Formula	Symmetry	System	Theory	Remark	Result
the aqueous oxidation of the Si-C bond of Si(OSiH3)(OH)2-CH3 (a cluster model of a low-k organosilicate) by peracetic acid	-	3 further explicit waters, etchant at 1 mol/L, multistep oxidation	ωB97M-V/SMD//B3LYP-D4	this method missed its lab check; probably too high, as this functional overestimates saddles with a long O-O bond	electronic energy of the second transition state relative to the separated reactants (C-O forms, Si-C breaks, O-O breaks and 3 H transfers) 97.5 kJ/mol
indium(III) phosphide	F4̄3m, no. 216	P-site Sb at the 90° In-core Shockley partial, Burgers vector 1/6⟨112⟩, line along ⟨110⟩, glide plane (111), core structure: glide set, with the double-period reconstruction, one defect per 16.7 Å of line	dielectric-dependent r²SCAN hybrid on r²SCAN geometries	the same calculation in r2SCAN missed its lab check in Si; the core shifts or is rebuilt, so it depends on the defects' spacing; includes the potential of a charged line, which depends on the cell	E_bind to the dislocation, positive when bound, EF at 64% of Eg from the valence band maximum, q_core = +2 and q_bulk = 0 0.44 eV
interstitial H in non-crystalline Sn-Zn oxide of metal ratio Sn:Zn = 1:2	-	EF at the CBM, referenced to ½H₂	HISS	a learned potential made the glass; not checked against measurements	spread (σ) between samples of the formation energy at the lowest-energy site, charge state +1 0.22 eV; std. dev. over samples of E_form at the lowest-energy site (charge -1, hydride sites only at charge -1) 0.23 eV
NiAl	Pm-3m	Cd on Al's site, rich limits set by the pure elements or spontaneous vacancies, ignoring other compounds	optB86b-vdW on r²SCAN geometries	not checked against measurements	heat of solution of bulk cadmium at the Ni-rich limit 0.37 eV; heat of solution of bulk cadmium at the Al-rich limit 1.44 eV
Ru(0001) + 1/4 ML O (hcp hollows, 2×2)	-	band of the C-H stretch of CH3 bonded to Al and Ru (the lower in wavenumber of 2 such; one mode per cell) at the reacting site after the step AlMe3 → AlMe2* + Me*, 1.0 nm² supercell	rev-vdW-DF2	such values missed their lab check in r2SCAN+rVV10; the product may have lower forms	band position (harmonic approximation) 2784 cm-1
alpha-quartz SiO2	P3221	Ge on Si's site next to S on O's site, charge -1, spin 1/2, about C1 symmetry, nucleus: O with 1 Si at 1.59 Å and 1 Ge at 1.81 Å, 1.81 Å from the atom with the most spin	HSE06	a lower, rearranged state exists	smallest-magnitude principal value of the ¹⁷O hyperfine tensor -31.2 MHz; principal component of A(¹⁷O) with the second-largest magnitude -31.7 MHz; ¹⁷O A-tensor eigenvalue of largest magnitude -45.8 MHz; A_iso^core(¹⁷O) 2.85 MHz
magnesia	Fm3̄m, no. 225	Sc_Mg-B_Mg associate, charge +2, Cs symmetry, local vibrational mode: the highest of 4	r2SCAN	-	fractional contribution of the defect's boron atom to the kinetic energy of the mode 0.74; fraction of the mode's kinetic energy on an O atom 1.41 Å from the defect's B (larger fraction of 2 such atoms) 0.12; fractional contribution to the mode's kinetic energy from the smaller contributor of 2 oxygen atoms 1.41 Å from the defect's boron 0.10; angular deviation from ⟨110⟩ of the motion of the boron atom in the defect 7 °
rutile TiO2	P42/mnm	Pt on Ti's site, charge +1, spin 1/2, about C1 symmetry, nucleus: O with 3 Ti at 1.93 to 1.99 Å, 2.76 Å from the atom with the most spin, mean of 2 alike	HSE06	-	smallest-magnitude principal value of the ¹⁷O hyperfine tensor 0.01 MHz; principal component of A(¹⁷O) with the second-largest magnitude -0.28 MHz; ¹⁷O A-tensor eigenvalue of largest magnitude -9.62 MHz; A_iso^core(¹⁷O) 2.57 MHz
amorphous phase of In-Ga-Zn-O with 1:3:2 cation stoichiometry	-	mean spectrum of 8 random O atoms, pristine structure from quench run 8, 1 eV line broadening, absolute energy scale set by the measured peak of ZnO	r²SCAN with a full core hole	not checked against measurements; a learned potential made the glass	maximum cross-section σ_max of the 1st of 3 O K-edge absorption peaks 1.06 Mb; maximum cross-section σ_max of O K-edge absorption peak 2 of 3 0.93 Mb; photoabsorption cross-section σ at the 3rd of 3 O K-edge peaks 0.37 Mb
gas-phase reaction Ta(N(CH₃)₂)5 + BH₃ → TaH(N(CH₃)₂)4 + BH₂N(CH₃)₂	-	-	transition-state theory with Eckart tunneling on PBE0-D3(BJ)//ωB97X-D3(BJ)	not checked against measurements; in ωB97M-V at 300 °C it's limited by collisions, so only an upper bound; overstated, as the saddle lies below the reactants	base-10 logarithm of the limiting high-pressure rate constant k∞ in cm³ molecule⁻¹ s⁻¹ at 100 °C -9.2; base-10 logarithm of the limiting high-pressure rate constant k∞ in cm³ molecule⁻¹ s⁻¹ at 200 °C -9.2; base-10 logarithm of the limiting high-pressure rate constant k∞ in cm³ molecule⁻¹ s⁻¹ at 300 °C -9.1; base-10 logarithm of the limiting high-pressure rate constant k∞ in cm³ molecule⁻¹ s⁻¹ at 400 °C -9.1
amorphous phase of In-Ga-Zn-O with 3:2:1 cation stoichiometry	-	Ga atom (bonded to 5 O; 3.59 Å from the defect) at interstitial H (charge +1; as a hydroxyl; nearest metals Zn at 2.3 Å, In at 2.4 Å, In at 2.6 Å, In at 2.7 Å and In at 3.5 Å)	HSE06 on r²SCAN geometries	such values missed their lab check; a learned potential made the glass; the sign means little, as η is near 1	C_Q(⁷¹Ga) 6.1 MHz
Hf₀.₅Zr₀.₅O₂ (polar orthorhombic, No. 29) doped with La on 6.25% of cation sites and H on 3.12% of anion sites	-	stress-free boundary conditions, one quasirandom Hf₁₅Zr₁₅La₂O₆₂H₂ simulation cell, whole-cell polarization switching that swaps polar and spacer layers	r²SCAN+rVV10	-	mean anion shift relative to the cation sublattice 0.556 angstrom; mean effective charge of an anion over its switching displacement -1.92 e
reaction Al(iPr-amd)Cl2* → Al(iPr-amd)Cl* + Cl* on Al-terminated θ-CuAl2(001)	-	iPr-amd: N,N'-diisopropylacetamidinate	harmonic transition-state theory on r²SCAN+rVV10//rev-vdW-DF2	the same calculation in rev-vdW-DF2 missed its lab check on barriers	log10 of the reactive sticking probability at 300 °C 0.0
SiH₃ on F/Ir(211) at an F precoverage of 12.8 atoms/nm²	-	1.09 nm² surface supercell	optB88-vdW//rev-vdW-DF2	the same calculation in rev-vdW-DF2 missed its lab check on clean surfaces; the layer rearranges into a higher form than its reference, and a lower one may exist; a pose with a barely broken bond is lower; an adsorbed state may be short-lived	reaction energy of formation from gaseous SiH₄ and gaseous H₂ -0.96 eV
monoclinic zirconium oxide	P2₁/c, no. 14	Ir_Zr center, charge 0, spin 1/2, about C1 symmetry, nucleus: O with 1 Ir at 1.98 Å and 2 Zr at 2.08 to 2.11 Å, 1.98 Å from the atom with the most spin	HSE06	-	¹⁷O Fermi contact term -2.10 MHz; anisotropic ¹⁷O hyperfine coupling constant b (A∥ = a + 2b) -4.51 MHz; electric quadrupole interaction constant eQV_zz/h of O-17 -5.52 MHz; asymmetry parameter η 0.54; Voronoi atomic spin population ρ 0.018 electrons; l = 1 component of the spin population in the atom's PAW sphere 0.010 electrons
Ta_ad on the Si-terminated TaSi₂(101̄2) slab already carrying 3.9 Cl adatoms per nm²	-	1.53 nm² surface supercell	optB88-vdW//rev-vdW-DF2	the same calculation in rev-vdW-DF2 missed its lab check on clean surfaces; an adsorbed state may be short-lived	formation energy with respect to Ta(s) 1.05 eV; change in E_ads with respect to the pristine surface (positive = less strongly bound) 0.09 eV